Formula & Space group & Case & Method & Remark & Result \\
\hline
IrSi$_{64}$ (iridium silicide) & R$\bar{3}$m & S at an interstitial site ($\mathrm{S_{i}}$) & DFT-r2SCAN & - & ΔV$_{rel}$(S_i) 19.3 Å^3; change in total magnetic moment of the cell on adding one S atom 0.00 μB \\
In$_3$AlO$_6$ (indium aluminum oxide) & R$\bar{3}$ & Li at an interstitial site ($\mathrm{Li_{i}}$) & the study of a defect (r²SCAN, against HSE06's band edges) & - & defect formation energy for a midgap Fermi level, minimized over the allowed atomic chemical potentials 0.40 eV; midgap interstitial formation energy E$_{form}$ relative to the elemental phase -2.00 eV \\
YZr2Sn & Cmcm & (010) surface & DFT-r2SCAN & on (010), C next to Y, H to Sn and Y & energy barrier for CH$_4$ dissociation from the molecularly adsorbed state (r²SCAN) 1.46 eV; r2SCAN CH$_4$(g) dissociative chemisorption barrier 1.25 eV; r²SCAN transition state energy for dissociative chemisorption of CH$_4$ 1.25 eV \\
Sr3Ga4O9 & P-1 & interstitial C & the study of a defect (r²SCAN, against HSE06's band edges) & - & defect formation energy for a midgap Fermi level, minimized over the allowed atomic chemical potentials 2.02 eV; midgap interstitial formation energy E$_{form}$ relative to the elemental phase 2.02 eV \\
Cu$_4$TiS$_4$ (copper titanium sulfide) & I$\bar{4}$2m & - & DFT-HSE06 & - & formation energy from the elements -0.8 eV per atom \\
Er-Fe-Os compound Er$_2$FeOs$_3$ & P6$_3$/mmc & - & DFT-r2SCAN & - & D$_{calc}$ 15.43 g/cm³; energy above the lowest-energy combination of other phases 8 meV per atom; DOS at the Fermi level 0.69 per eV per atom \\
Au2 Cd1 Se2 Sn1 Te2 & C2 & - & r²SCAN+rVV10 & - & formation energy from the elements -0.2 eV per atom \\
olivine-type LiScSiO$_4$ & - & - & an optimally tuned hybrid & - & theoretical band gap 8.3 eV \\
Ti-Nb-Mo compound Ti$_2$NbMo$_2$ & R$\bar{3}$m & (10$\bar{1}$7) surface & DFT-r2SCAN & - & E$_{surf}$ 2.6 J/m² \\
monoclinic rubidium tantalate & C2/m & (110) surface & DFT-r2SCAN & - & E$_{surf}$ 0.5 J/m² \\
6H-rubidium magnesium fluoride & - & - & DFT-r2SCAN & - & D$_{calc}$ 3.98 g/cm³; energy above the lowest-energy combination of other phases -12 meV per atom; cohesive energy of the solid 4.56 eV per atom \\
La-Ru-Tl compound La$_3$RuTl & Pnma & - & DFT-r2SCAN & - & formation energy from the elements -0.4 eV per atom \\
Mn-Fe-Rh compound Mn$_3$Fe$_9$Rh & P1 & - & DFT-r2SCAN & - & highest magnetic moment on any atom 3.34 μB; spontaneous magnetization 2.05 T; absolute spin polarisation at the Fermi level 29 % \\
Cu2HgSiTe2Se2 & C2 & (20-1) surface & DFT-r2SCAN & - & E$_{surf}$ 0.3 J/m² \\
Y-Pt compound Y$_4$Pt$_3$ & I$\bar{4}$3d & - & DFT-r2SCAN & - & net magnetic moment μ 0.0 μB/atom \\
W-Fe-Al compound WFe$_3$Al$_2$ & Cmmm & - & DFT-r2SCAN & - & bulk elastic modulus 176 GPa \\